Simulation summary

Crystal  Symmetry  Theory  Result
monoclinic Na3 O6 Ru1 Tl2  C2/m  r2SCAN meta-GGA  Ru spin moment magnitude (with SOC) 0.81 μ_B; total m$_{s}$ (with SOC) 1.05 μB per formula unit
tetragonal Al4 Au3 Mg1 Y2  P-4m2  r2SCAN meta-GGA  lightness in the CIE L*a*b* color space 73; a* 0.00; CIELAB b* -1; C* value in CIELAB color space 1
Cu3Ag  P4/mmm  r2SCAN meta-GGA  Cu 3d projected DOS at the Fermi level (states/eV per Cu atom) 0.093; Ag 4d projected DOS at the Fermi level (states/eV per Ag atom) 0.050
monoclinic S1 Se2 Zn3  Cc  r2SCAN meta-GGA  elastic tensor component C$_{46}$ -11.6 GPa
monoclinic C$_{6}$H$_{10}$N$_{8}$O$_{12}$Sr  C2/c  HSE06 hybrid DFT  calculated energy gap 2.98 eV
orthorhombic As1 Ge1 Rh2  Pmc2$_{1}$  r2SCAN meta-GGA  R(450 nm) 48 %; R(550 nm) 53 %; R(633 nm) 50 %; R(650 nm) 50 %
Ni(NO3)3  Ima2  r2SCAN+U  μ_0M_s 0.057 T; spin polarisation at the Fermi level 100 %
Cu2ZnSnTeSe3  Cm  r2SCAN+rVV10  elastic tensor component C$_{11}$ 107 GPa; elastic tensor component C$_{12}$ 32.5 GPa; elastic tensor component C$_{13}$ 53.4 GPa; elastic tensor component C$_{22}$ 102 GPa; elastic tensor component C$_{23}$ 53.3 GPa; elastic tensor component C$_{33}$ 85.3 GPa